When FeAsS (P21/c) is measured, the band gap is 0.78 eV. We ran G0W0 with spin-orbit coupling on monoclinic iron arsenic sulfide in P2_1/c and found that its computed band gap is 0.89 eV.

We ran HSE06 on trigonal Ba24Pt3Ti20GeO72 in P3m1 and found that its computed band gap is 3.50 eV.

When orthorhombic KGe3AsP2 in Pmc2_1 is calculated with HSE06, the computed band gap is 1.62 eV.

We ran HSE06 on rhombohedral Bi2FeGaO6 in R3 and found that its computed band gap is 3.42 eV.

When tetragonal Cu3GaSe4 in I-42m is calculated with r2SCAN, the computed band gap is 0.00 eV.

We ran r2SCAN on hexagonal Zr5PdSb3 in P6_3/mcm (without spin polarization) and found that its computed band gap is 0.00 eV.

When langasite-type BNGS (start: r²SCAN) is calculated with GW (G₀W₀@r²SCAN), the computed band gap is 5.95 eV.

We ran HSE06 on monoclinic BaSb2Se4 in P2_1/c and found that its computed band gap is 1.64 eV.

When monoclinic Ca6Al2O in C2/m is calculated with HSE06, the computed band gap is 0.00 eV.

When trigonal InGeO3 in P-31m is calculated with HSE06, the computed band gap is 2.80 eV.

When inverse spinel magnesium ferrite in Imma is calculated with r²SCAN+U+rVV10, the computed band gap is 1.82 eV.

When pyrophanite (manganese titanate) in R-3 is calculated with r²SCAN0, the computed band gap is 4.86 eV.